An O atom (neighbours In at 2.11 Å (which has 5 O), In at 2.23 Å (4 O), In at 2.25 Å (5 O), In at 2.34 Å (5 O); 2.09 Å from the defect) at an O vacancy (charge +2; the missing O was bonded to 4 In; nearest metals In at 2.1 Å, In at 2.3 Å, In at 2.7 Å, In at 2.9 Å and In at 3.2 Å) in a-InGaZnO (In:Ga:Zn = 10:1:1) (1 eV smearing, energy calibration from the experimental ZnO peak position) was studied in r²SCAN with a full core hole (remark: such values missed their lab check; a learned potential made the glass), where its leading-edge position of the O K-edge XAS at σ_abs = 0.25 Mb equals 531.39 eV, its spectral centroid Ec of the oxygen K-edge absorption in the range 528 to 548 eV equals 538.19 eV, its E_peak (O K-edge XAS, peak 1 of 3) equals 532.9 eV, its O K-edge XAS peak position (peak 2 of 3) equals 536.4 eV and its energy of the 3rd of 3 absorption maxima at the oxygen K edge equals 538.0 eV.
H in an interstitial position paired with an O interstitial in baddeleyite (zirconia) (charge +1, at a 3-fold site of O, C1 symmetry, local vibrational mode: the 3rd highest of 3, a bend or wag of H across its bond to O) was studied in PBEsol at r²SCAN's lattice, where its harmonic vibrational wavenumber equals 862 1/cm.